W2MoSi6 in Fmmm / PBEsol (remark: without LO-TO splitting) / top zone-centre optical mode 444 1/cm
CoNiAl in P3m1, trigonal / MACE-MPA-0 (machine-learned potential) (remark: without LO-TO splitting) / top zone-centre optical mode 312 1/cm
In3Al2AsSb4 in R3m / PET-OMat-S (machine-learned potential) (remark: without LO-TO splitting) / top zone-centre optical mode 303 1/cm
VWGe₂Si₂ in P4/mmm, tetragonal / PET-OMAD-S (machine-learned potential) (remark: without LO-TO splitting) / top zone-centre optical mode 403 1/cm